DFT results

Q: What does r²SCAN give for LiCa2NpN4 (I4/mmm)?
A: The calculated lowest direct bandgap is 0.31 eV and the calculated band gap with SOC is 0.13 eV.

Q: What does r2SCAN+rVV10 give for C5H3N3O5 (Pna21)?
A: The energy above the ground-state hull is 563 meV atom⁻¹, the cohesive energy per atom is 4.87 eV atom⁻¹ and the crystallographic density Dx is 1.95 g cm⁻³.